Q: What does r²SCAN give for CaMgSi (calcium magnesium silicide) [P2_1/m, #11]?
A: The shear modulus is 45.7 GPa, the Young's modulus is 107 GPa, the Poisson ratio is 0.17, the density is 2.25 g/cm³, the hydrostatic bulk modulus is 53.1 GPa and the universal anisotropy index is 0.04.